{"formula": "SnTi2Si3O12", "sg": "P1", "xc": "PBE+U", "remark": "doubtful: it includes the strain energy of another functional's geometry", "formation energy referenced to the P2 phases of TiSiO4 and SnSiO4 [meV/atom]": -0.995}